DFT results

| Formula | Space group | Case | Functional | Remark | Result |
|---|---|---|---|---|---|
| Pb7S4Se3 | R-3m | R-3m chemical order, 14% hetero-pairs | PET-OMat-S (machine-learned potential) | - | formation energy per atom -0.56 eV per atom |
| GaBP2 | R3m | (0001) biaxial strain, ε = -4.5% | DFT-r2SCAN | - | cell volume per atom 14.7 Å³/atom |
| MoSiC2 | P3m1 | - | DFT-PBEsol | - | mass per unit volume 5.373 g/cm3; mean NN distance 1.929 Å; unit-cell parameter a 3.097 Å; cell length c 16.53 Å; average of the 4 shortest interatomic distances from the Mo site 2.029 Å |
| Ru3RhAl4 intermetallic | Im-3m | - | DFT-PBE | without LO-TO splitting | highest-frequency Γ mode without LO–TO splitting 349 cm⁻¹ |
| SnSiGe2 | P-4m2 | uniaxial [001] strain of +3.6% | WC | - | computed band gap 0.00 eV |
| Fe7Mn intermetallic | P-6m2 | - | DFT-PBEsol | - | mass per unit volume 9.390 g/cm3; mean NN distance 2.379 Å; unit-cell parameter a 2.432 Å; cell length c 15.39 Å; average of the 12 shortest interatomic distances from the Mn site 2.412 Å |
| lead carbide PbC3 | P-4m2 | with the lattice vectors of GeC3 | PET-OMAD-S (machine-learned potential) | - | bulk elastic modulus 469 GPa |
| barium aluminum tantalum oxide Ba2AlTaO6 | P4/mmm | - | TPSS | - | formation energy per atom -3.05 eV per atom |